Calculated properties

We ran r²SCAN on PdFe2P [Cmcm] and found that its iron 3d occupation number per atom is 6.7, its normalized first moment of the occupied Fe 3d projected density of states about E_F is -2.68 eV, its palladium 4d occupation number per atom is 9.2, its normalized first moment of the occupied Pd 4d projected density of states about E_F is -3.42 eV, its phosphorus 3p occupation number per atom is 3.9 and its normalized first moment of the occupied P 3p projected density of states about E_F is -5.41 eV.

When AlZr2N MAX phase is calculated with r²SCAN, the average interband contribution to Im(ε) in the 800–2500 nm range is 23.

We ran r²SCAN on LiEuP4O12 [C2/c] and found that its B_0 is 57 GPa.

When TaYSr2O6 [I4/m] is calculated with r²SCAN, the splitting of the top two valence bands is 0.00 eV.

When BaLaPt2As2 [P-3m1] is calculated with r²SCAN, the average QTAIM charge of Ba is 1.34 e, the average QTAIM charge of La is 1.73 e, the average QTAIM charge of Pt is -0.93 e and the average QTAIM charge of As is -0.61 e.

We ran r²SCAN on Mg3SiO4F2 norbergite and found that its elastic constant C44 is 80.4 GPa, its elastic constant C55 is 68.4 GPa and its elastic constant C66 is 59.9 GPa.

When PdMg4Sb [C2/c] is calculated with r²SCAN, the absolute value of the nuclear quadrupole coupling constant of antimony is 109 MHz and the highest NQR transition frequency for Sb is 30.2 MHz.

We ran HSE on Th2FeAcN5 [I4/mcm] and found that its calculated electronic band gap is 0.77 eV.

When K3PmCl6 [P21/c] is calculated with r2SCAN+rVV10, the conduction-band effective mass is 23.00 m₀.

We ran r2SCAN+rVV10 on InY2S [R3m] and found that its ω_p is 3.52 eV, its square root of the mean-square Fermi velocity is 4.83 ×10⁵ m/s, its ρλ is 20.2 ×10⁻¹⁶ Ω m², its minimum unscreened plasma frequency is 2.52 eV, its maximum plasma frequency is 3.93 eV and its product of resistivity and electron mean free path along the most favourable axis is 16.9 ×10⁻¹⁶ Ω m².

We ran r²SCAN on GaPd4Sr2Si3 [P-4m2] and found that its palladium 4d occupation number per atom is 9.3, its normalized first moment of the occupied Pd 4d projected density of states about E_F is -3.77 eV, its gallium 4s occupation number per atom is 1.3, its normalized first moment of the occupied Ga 4s projected density of states about E_F is -6.42 eV, its gallium 4p occupation number per atom is 2.2 and its normalized first moment of the occupied Ga 4p projected density of states about E_F is -2.99 eV.

When V12MoGe3 [Pmmm] is calculated with r²SCAN, the density of states at the Fermi level is 0.95 per eV per atom.

We ran r2SCAN+rVV10 on Y3La4S8 [C2/m] and found that its 5d-projected local density of states at the Fermi level per eV per lanthanum atom is 0.64, its 4f-projected local density of states at the Fermi level per eV per lanthanum atom is 0.13, its 4d-projected local density of states at the Fermi level per eV per yttrium atom is 0.62 and its 3p-projected local density of states at the Fermi level per eV per sulfur atom is 0.063.

We ran r²SCAN on Tl2PdSr [Cmcm] and found that its shear modulus μ is 11.0 GPa, its E is 30.6 GPa, its Poisson's ratio is 0.39, its mass per unit volume is 9.68 g/cm³, its bulk modulus B is 39.5 GPa and its A_U is 15.

When Hf3PuCe2N6 [C2/m] is calculated with r²SCAN, the ω_p is 1.67 eV, the square root of the mean-square Fermi velocity is 1.56 ×10⁵ m/s, the ρλ is 30.9 ×10⁻¹⁶ Ω m², the minimum unscreened plasma frequency is 1.30 eV, the maximum plasma frequency is 1.91 eV and the product of resistivity and electron mean free path along the most favourable axis is 23.5 ×10⁻¹⁶ Ω m².

When RuMnCaAs2 [I-4m2] is calculated with r²SCAN, the volume is 18.6 A^3/atom.

When AgIn3P2Te2 [P-4m2] is calculated with r2SCAN+rVV10 shifted to the HSE06 gap, the refractive index perpendicular to the c axis at 589 nm is 3.04 and the refractive index for 589 nm light polarised parallel to the c-axis is 3.50.

We ran r2SCAN+rVV10 on PbRb2O2 [P-1] and found that its conduction-band effective mass is 0.81 m₀.

When RuOF2 [P2_1/c] is calculated with HSE, the size of the largest magnetic moment inside any ruthenium atomic sphere is 0.87 μ_B and the size of the largest magnetic moment inside any oxygen atomic sphere is 0.22 μ_B.

When La2ZnS4 [P21/m] is calculated with r²SCAN, the band-gap shift per unit pressure is -103 meV/GPa, the calculated change in band gap per unit volumetric strain is 5.25 eV, the calculated dE_g^dir/d ln V is 6.08 eV and the bulk modulus B is 51.0 GPa.

When Hf3RhPd2Al3 [P-62m] is calculated with r²SCAN, the color coordinate L* is 76, the colour parameter a* is 0.00, the b* value is 8 and the CIELAB chroma C* is 8.

When C16H10CdN6S2 [P-1] is calculated with r2SCAN+rVV10 shifted to the HSE06 gap, the threshold energy for direct absorption of 1 per micrometer is 3.36 eV, the calculated onset–gap separation (E_onset − E_gap) is 0.12 eV, the threshold energy for direct absorption of 10 per micrometer is 3.55 eV, the direct-transition absorption coefficient α(589 nm) is 0.00 per μm and the ideal solar cell efficiency η (thickness L = 0.5 μm, direct absorption) is 1.8 %.

When La4SBr5 [C2/m] is calculated with r2SCAN+rVV10, the La–S nearest-neighbor distance is 2.75 angstrom and the La–Br nearest-neighbor distance is 3.03 angstrom.

When BaCrS3 [Cm] is calculated with r²SCAN, the Cr–S nearest-neighbor distance is 2.32 angstrom and the Ba–S nearest-neighbor distance is 3.20 angstrom.